Computed values

Ta3Co3Sb4 in I-43d
functional: r2SCAN
crystallographic density D_x: 11.67 g/cm³
E_compound − E_competing phases: 274 meV atom⁻¹
cohesive energy of the solid: 4.84 eV atom⁻¹

Sr₂ScVO₆ in No. 12
functional: HSE06
calculated energy band gap: 2.76 eV

RbTl₂BS₃ in No. 11
functional: HSE06
calculated energy band gap: 2.17 eV

Li3GaN2 in Ia-3
functional: HSE06
calculated lowest direct bandgap: 3.78 eV
crystallographic density D_x: 3.63 g/cm³
E_compound − E_competing phases: -144 meV atom⁻¹
experiment: optical gap 4.15 eV (Li3AlN2 type, 298 K, optical absorbance and photoacoustic), density 3.35 g/cm³ (cubic, experimental, not X-ray density)

Cu₂Si₃P₅ in No. 44
functional: PBEsol, Reuss's bound at 300 K
PBEsol Reuss bulk modulus K_R at room temperature: 101.1 GPa

KVCl₆ in No. 15
functional: r2SCAN+rVV10
crystallographic density D_x: 2.63 g/cm³
E_compound − E_competing phases: 15 meV atom⁻¹
cohesive energy of the solid: 3.27 eV atom⁻¹

CeMg2Si2-type BaPd₂As₂
functional: r2SCAN
net magnetization: 0.00 μB/atom

Cs₂O (cesium monoxide) in No. 164
functional: r2SCAN+rVV10
net magnetization: 0.00 μB/atom

LiPF6 in R-3
functional: r2SCAN+rVV10
remark: without LO-TO splitting
highest-frequency Γ mode without LO–TO splitting: 945 cm^-1

PtI₂Br₂ in No. 139
functional: rev-vdW-DF2
calculated energy band gap: 0.00 eV

Rb₂ZnTiO₄ in No. 4
functional: crystal optics for second-harmonic generation (r2SCAN's bands, shifted to HSE06's gap)
birefringence at 1064 nm: 0.003

ThCoP in No. 62
functional: r2SCAN
formation energy from the elements: -0.95 eV atom⁻¹

KBeB₃N₄ in No. 5
functional: r2SCAN
net magnetization: 0.00 μB/atom

Li₂HgSe₂ in No. 12
functional: r2SCAN+rVV10
volume: 22.2 Å^3/atom

BiPtBr in No. 129
functional: r2SCAN+D4
formation energy from the elements: -0.41 eV atom⁻¹

AgPb₂Br₅ in No. 15
functional: r2SCAN+rVV10
net magnetization: 0.00 μB/atom